Simulation summary

* In3Al3P5As (space group P1, no. 1), As_In^{×} center (site 1 of 3), pure-element reservoirs, 24-atom supercell: DFT-HSE06 (remark: doubtful: it includes the strain energy of another functional's geometry) formation enthalpy 2.3 eV
* CsRbBi2S4 (100) surface (space group C2, no. 5), 19.6 Å thick film: DFT-HSE06 calculated bandgap energy 2.5 eV
* InPS2Se2 (space group P1, no. 1), Si_In center, substituted fraction x = 1/6: r2SCAN+D3(BJ) substitution energy 1.8 eV
* Ga8Te3Se5 (space group Cm), sheet, 1 layer: PET-OMAD-S+D3(BJ) (machine-learned potential) formation enthalpy -0.3 eV/atom
* ordered MoS0.5Se1.5 (space group P3m1, no. 156), Se_S^{×} center, 24-atom simulation cell: DFT (LDA) calculated maximum bandgap in the neighbourhood of the Fermi energy 0.751 eV, calculated highest occupied to lowest unoccupied eigenvalue gap 0.751 eV
* RaAg2SiSe4 (space group I222), (010) surface, 10.9 Å film: DFT-PBEsol electron affinity 3.7 eV
* WCl3Br (space group C2/m, no. 12), Te_Br center, substituted fraction x = 1/6: HSE06+D3(BJ) (remark: doubtful) total spin moment m_s of the cell 1 μB
* Hf4C2SbTe (space group P-6m2, no. 187), Mo_Sb center, substituted fraction x = 1/4: rMS-RPBEl electronic DOS in a window of about ±0.4 eV centered on the Fermi energy 0.349 states/eV per atom
* AuCuSi (space group F-43m, no. 216): r2SCAN+rVV10+SOC electronic DOS in a window of about ±0.2 eV centered on the Fermi energy 0.341 states/eV per atom, average v_F 11.37 10⁵ m/s
* Cd4S3Se (space group Cm): LAK (remark: doubtful: it includes the strain energy of another functional's geometry) formation enthalpy -0.9 eV/atom
* ordered Sr0.5Ca0.5Ag (110) surface (space group P4/mmm, no. 123), 10.6 Å thick film: HLE17 calculated bandgap energy 0.0 eV
* NbVP (space group P31m, no. 157), Nb_V^{×} center, 27-atom simulation cell: DFT-r2SCAN avg. 1NN radial relaxation around the defect (+ outward, − inward) 0.035 Å, max. displacement of host atoms 0.075 Å
* BaZnAl3 (100) surface (space group I-4m2, no. 119), 11.2 Å thick film: DFT-PBEsol surface energy per unit area 0.9 J/m2
* CsIn5S8 (space group C2/m, no. 12), V_In^{×} center (site 2 of 3), 28-atom simulation cell: r2SCAN+D3(BJ) calculated maximum bandgap in the neighbourhood of the Fermi energy 0.881 eV, calculated highest occupied to lowest unoccupied eigenvalue gap 0.269 eV
* Ti3Ni4Ge2Si2 (space group C2/m, no. 12), Pd_Ni center, substituted fraction x = 1/12: r2SCAN+rVV10 (remark: doubtful: it includes the strain energy of another functional's geometry) substitution energy 0.3 eV
* In4Ga4As3Sb5 (space group Cm, no. 8), Se_Sb center (site 1 of 4), 20% Se doping: DFT-r2SCAN (remark: doubtful) unit-cell edge length a 17.30 Å, b 8.792 Å, cell parameter along the c axis 6.166 Å
* ullmannite-type IrSbSe (space group P213), (001) surface, 6.2 Å film: evGW0@PBEsol calculated bandgap energy 0.9 eV
* CrPt4 (space group I4/m, no. 87): DFT-HSE06 calculated bandgap energy 0.0 eV
* Ir5Al6 (001) surface (space group Immm, no. 71), 19.0 Å thick film: DFT-PBEsol surface energy per unit area 2.0 J/m2
* CoNiAs (10-10) surface (space group P-62m, no. 189), 20.8 Å thick film: AM05 electronic DOS in a window of about ±0.2 eV centered on the Fermi energy 0.894 states/eV per atom
* niobium diphosphide (NbP2) (space group C2/m, no. 12): DFT-r2SCAN formation enthalpy -0.8 eV/atom
* tolbachite (CuCl2) (space group C2/m), sheet, 1 layer: DFT (LDA) (remark: doubtful) workfunction 6.9 eV
* Sb2SSe2 (space group R3m, no. 160), Cl_S center, substituted fraction x = 1/7: SevenNet-l3i5 (machine-learned potential) (remark: doubtful: it includes the strain energy of another functional's geometry) substitution energy -1.0 eV
* Sr10Si10O (space group C2/m, no. 12): HISS+SOC electronic DOS in a window of about ±0.4 eV centered on the Fermi energy 0.218 states/eV per atom